According to DFT (r2SCAN), a Si dangling bond (backed by three N) with P in place of the Si near the interface of Si3N4 on the polar faces of GaN (1.0 Å into the amorphous Si3N4 from interface 2, the N face, (000-1), of GaN against Si3N4) (remark: one site in one model; shallow levels aren't counted; a nearby site is lower; a lower state of another sort isn't counted) has a most stable defect charge state with the Fermi energy at the valence-band maximum of GaN of 2 e and a lowest-energy charge state with the Fermi level at the GaN CBM of 0.00 e.
At the HISS level, a near-interface H interstitial at coherently strained Al0.25Ga0.75N on GaN(0001) (2.5 Å into the GaN from interface 2, the N face, (000-1), of GaN against Al0.25Ga0.75N, bonded to 1 N at charge +1, bonded to 3 Ga at charge -1) (remark: one site in one model; shallow levels aren't counted) shows a most stable defect charge state with the Fermi energy at the valence-band maximum of GaN of 1 e and a lowest-energy charge state with the Fermi level at the GaN CBM of -1 e.
At the DFT (r2SCAN) level, near-interfacial oxygen vacancy in the Al2O3/GaN(0001) system (2.9 Å into the amorphous Al2O3 from interface 2, the N face, (000-1), of GaN against Al2O3, at a site bonded to 3 Al) (remark: one site in one model; shallow levels aren't counted; includes a wider rearrangement of the stack; a lower structure may be missing) shows a most stable defect charge state with the Fermi energy at the valence-band maximum of GaN of 2 e and a lowest-energy charge state with the Fermi level at the GaN CBM of 0.00 e.
At the TASK level, a Ga dangling bond (backed by three N) with Ge in place of the Ga near the interface of SiO2 on the polar faces of GaN (0.7 Å into the GaN from interface 1, the Ga face, (0001), of GaN against SiO2) (remark: one site in one model; shallow levels aren't counted) shows a most stable defect charge state with the Fermi energy at the valence-band maximum of GaN of 2 e and a lowest-energy charge state with the Fermi level at the GaN CBM of 0.00 e.
According to HISS, an N dangling bond (backed by three Ga) with added H near the interface of Al2SiO5 on GaN(0001) (1.2 Å into the GaN from interface 2, the N face, (000-1), of GaN against Al2SiO5) (remark: one site in one model; shallow levels aren't counted; a lower structure may be missing) has a most stable defect charge state with the Fermi energy at the valence-band maximum of GaN of 2 e and a lowest-energy charge state with the Fermi level at the GaN CBM of 0.00 e.